Calculations on a Ga atom (neighbours O at 1.85, 1.86, 1.92 and 1.96 Å; nearest metal Ga at 3.03 Å; 3.26 Å from the defect) at interstitial H (charge +1; as a hydroxyl; nearest metals Ga at 2.4 Å, Ga at 2.5 Å, Ga at 2.8 Å, Ga at 3.0 Å and Ga at 3.1 Å) in amorphous Ga2O3 (a-Ga2O3) with HSE06 ΔSCF on r2SCAN geometries (remark: not checked against measurements; a learned potential made the glass; includes a lasting rearrangement of the glass; without the cell's charged background, about 0.2 eV higher per unit of positive charge) yield a Ga 2p XPS binding energy shift vs. the mean over Ga atoms in the defect-free film of 0.36 eV.

With LAK ΔSCF on r2SCAN geometries, we obtain for a Ga atom (neighbours O at 1.84, 1.84 and 1.93 Å; H at 1.55 Å; nearest metal Ga at 2.70 Å; 1.55 Å from the defect) at an O vacancy with one H 3.4 Å away (charge +1; as H on metal; the missing O was bonded to 2 Ga and 1 Zn; the metals nearest to the vacant site are Ga at 1.7 Å, Ga at 2.0 Å, Zn at 2.1 Å, Ga at 3.3 Å and Zn at 3.4 Å) in amorphous Ga-Zn-O with Ga:Zn = 2:1 (remark: not checked against measurements; a learned potential made the glass; without the cell's charged background, about 0.2 eV higher per unit of positive charge) a Ga 2p XPS binding energy shift vs. the mean over Ga atoms in the defect-free film of -0.36 eV.

With r2SCAN ΔSCF, we obtain for a Ga atom (with a share of the trapped electrons; neighbours O at 1.86, 1.88 and 1.90 Å; nearest metal Ga at 2.40 Å; 2.78 Å from the defect) at interstitial H (charge -1; as a hydroxyl; nearest metals Ga at 2.5 Å, Ga at 2.8 Å, Ga at 2.8 Å, Ga at 2.8 Å and Zn at 3.2 Å) in amorphous Ga-Zn oxide (Ga:Zn = 5:1) (remark: not checked against measurements; a learned potential made the glass; metals trap two of the electrons; without the cell's charged background, about 0.2 eV higher per unit of positive charge) a Ga 2p XPS binding energy shift vs. the mean over Ga atoms in the defect-free film of -0.66 eV.